Computed values

| compound | space group | system | theory | remark | result | observed |
|---|---|---|---|---|---|---|
| tungsten | - | neutral interstitial B, 32 atoms per supercell, pure elements as reference | r2SCAN meta-GGA | - | formation energy 2.39 eV | - |
| ordered MoS0.75Te1.25 | No. 6 | - | HSE06 hybrid DFT | - | calculated widest gap near the Fermi level 0.973 eV; calculated gap between filled and empty levels 0.973 eV | - |
| nickel (001) | - | 5.2 Å thick layer | CHGNet 0.3.0 (machine-learned potential) | - | surface energy 2.02 J/m2 | Ni (Fm-3m): mean surface energy = 2.28 J/m² (solid-vapor surface) |
| HfZr2MoB8 | No. 47 | - | DFT (PBEsol) | - | formation energy -0.90 eV/atom | - |
| NbRu2Al (110) | No. 225 | 4.3 Å thick layer | vdW-DF-cx | - | work function 4.50 eV | - |
| AgCuAl | No. 44 | - | DFT (PBEsol) | - | lattice constant a 3.077 Å; lattice constant b 3.170 Å; lattice constant c 8.689 Å; density 7.774 g/cm³; mean distance to the nearest neighbour 2.590 Å; shortest distance between two atoms 2.538 Å | - |
| ordered In0.5Ga0.5O | No. 160 | two-dimensional crystal, 2 layers thick | PBE+D3(BJ) | - | calculated band gap 0.26 eV | - |
| ScZn2Te3H (11-20) | No. 187 | 3.9 Å thick layer | DFT (PBEsol) | - | surface energy 0.18 J/m2 | - |
| CuBiTeSe (010) | No. 26 | 4.4 Å thick layer | PBE+D3 | - | electron affinity 3.80 eV | - |
| LuTlPI | - | sheet | AM05 | doubtful | electron affinity 3.12 eV | - |
| CuO | P42/mmc | N substituting for O, 1 in 16 | DFT-LDA | - | density of states within about 0.4 eV of the Fermi level 0.534 states/eV per atom | - |
| Hf2Ni3Si4 (110) | No. 64 | 9.6 Å thick layer | r2SCAN meta-GGA | - | mean distance to the nearest neighbour 2.369 Å; distance between the film's outermost nuclei 8.957 Å; shortest distance between two atoms 2.225 Å | - |
| RhCo | R-3m | (11-20) surface, 6.5 Å film | r2SCAN meta-GGA | - | magnetic moment 1.45 μB/atom | - |
| D03 Mg3Pr | - | - | MACE-MPA-0 (machine-learned potential) | not the ground state | longitudinal speed of sound in a polycrystal 4.588 km/s; transverse speed of sound in a polycrystal 2.741 km/s; elastic Debye temperature 307.2 K | - |
| Ga2TeSe | P3m1 | sheet, 2 layers | PET-OMat-S+D3(BJ) (machine-learned potential) | - | cleavage energy 0.31 J/m2 | - |
| H-LaBO3 | P21/m | (010) surface, 7.7 Å film | DFT (PBE) | - | surface energy 0.99 J/m2 | - |
| Na2TaNbO6 | R3 | - | r2SCAN meta-GGA | - | electron effective mass 0.76 m_e | - |
| Ta6C2N | No. 149 | Se replacing C (site 1 of 2), 1 out of 6 | DFT (PBE) | - | density of states within about 0.4 eV of the Fermi level 0.359 states/eV per atom | - |
| IrPtGe2 | Pmn21 | (010) surface, 11.0 Å film | DFT-LDA | - | work function 5.11 eV | - |
| ordered Ga0.75Al0.25As | No. 25 | neutral vacant Ga site (site 2 of 2), 32 atoms per supercell, pure elements as reference | DFT (PBEsol) | - | formation energy 3.54 eV | - |
| CaHgGeSe3 | P-6 | In substituting for Ge, 1 in 6 | DFT (PBE) | - | calculated widest gap near the Fermi level 0.632 eV; calculated gap between filled and empty levels 0.000 eV | - |
| corundum-type indium oxide (0001) | - | 12.1 Å thick layer | DFT (PBEsol) | - | electron affinity 5.09 eV | In2O3 (Ia-3): electron affinity = 4.5 eV |
| ordered ZnSe0.25S0.75 | No. 215 | - | PW91 | doubtful: it includes the strain energy of another functional's geometry | energy of mixing from ZnS and ZnSe in the F-43m structure 8.380 meV/atom | - |
| 4H-silver (0001) | - | 7.0 Å thick layer | DFT (PBEsol) | doubtful | work function 4.57 eV | Ag (Fm-3m): work function = 4.3 eV (approximate) |
| Ti2HfCN2 (110) | No. 139 | 4.4 Å thick layer | DFT (PBE) | - | work function 2.73 eV | - |
| CsCl-type MgY (110) | - | 13.4 Å thick layer | DFT (PBEsol) | - | density of states within about 0.2 eV of the Fermi level 1.279 states/eV per atom | - |
| Cd2MgZnCl8 | - | sheet | PET-OMat-S (machine-learned potential) | - | formation energy -1.46 eV/atom | - |
| ScGa3O6 | No. 8 | - | DFT (PBE) | - | lattice constant a 11.34 Å; lattice constant b 3.104 Å; lattice constant c 6.533 Å | - |
| NiAu (10-10) | No. 166 | 6.5 Å thick layer | DFT (PBE) | - | magnetic moment 0.30 μB/atom | - |
| In3Al2As4Sb | Cm | Si substituting for Al (next to 4 As), 1 in 6 | DFT (PBE) | doubtful | net spin moment of the cell 0.483 μB; largest spin moment on one atom 0.062 μB | - |
| δ-cesium lead iodide (010) | - | 7.1 Å thick layer | revPBE | - | electron affinity 3.09 eV | - |
| ordered Cd0.75Hg0.25S0.75Se0.25 | No. 156 | neutral vacant Hg site, 32 atoms per supercell, pure elements as reference | r2SCAN meta-GGA | doubtful | formation energy 2.80 eV | - |